Within DFT (r2SCAN), Ag₇Ga₅La in Imm2 is found to have a states at the Fermi level of 0.30 per eV per atom.